Computed values

With BEEF-vdW (Quantum ESPRESSO), we obtain for O2 on pristine Ir(111) an activation energy for O2 dissociation of 0.00 eV and a dissociative chemisorption energy ΔE_diss of O2 of -3.17 eV.

Calculations on O2 on +3%-strained, adsorbate-free Co(0001) with PET-MAD (a learned potential) yield an activation energy for O2 dissociation of 0.00 eV and a dissociative chemisorption energy ΔE_diss of O2 of -8.32 eV.

Calculations on O2 on bare Pt_ML/Nb(110) with PET-MAD (a learned potential) yield an activation energy for O2 dissociation of 0.00 eV and a dissociative chemisorption energy ΔE_diss of O2 of -2.94 eV.

Calculations on O2 on a monolayer of Zn on Ir(111), with oxygen at 1/2 ML with PET-MAD (a learned potential) yield an activation energy for O2 dissociation of 0.00 eV and a dissociative chemisorption energy ΔE_diss of O2 of -7.04 eV.